Computed values

At the HSE06-D3(BJ)//r2SCAN+rVV10 level, the reaction [C4H12NSi]* + Mo(C6H6)2 → [C4H12NSi]Mo(C6H6)* + C6H6 at a full inhibitor layer of bis(dimethylamino)dimethylsilane (bound by SiMe2(NMe2)2 + H* → SiC4H12N* + C2H7N; 2.1 per nm²), less one molecule per cell, on amorphous SiO2 with 4.1 OH per 100 Å² of surface (1.45 nm² periodic slab model) (remark: not checked against measurements; from a constrained structure, not a true saddle; one patch of a glass that a learned potential made; the reference layer relaxed to a lower form; the slab has a lower form) shows an activation barrier (from the adsorbed state) of 2.93 eV.
According to HSE06-D3(BJ)//r2SCAN+rVV10 with a ωB97M-V cluster correction, the etch step Cl2(g) → Cl (held as an anion, near the surface but with no covalent bond to it) + Cl (on the site's own Si and its neighbour Ge), with the surface's Si-Ge (the named bond) parted (the first reaction of Cl2 near the Si-Ge dimer bond of (*Ge)2(*GeCl)SiCl; Ge in place of three of the site's Si neighbours) on (2×1) Si(100) with Cl on every dimer atom, one each (in-plane supercell area: 1.18 nm2) (remark: r2SCAN+rVV10 missed its lab check on barriers; another bond may react more easily) has an activation barrier (from the adsorbed state) of 0.96 eV, a transition-state energy (relative to the separated reactants) of 0.79 eV, a reverse barrier of 0.47 eV and an overall barrier (largest rise from any state to a later one) of 0.96 eV.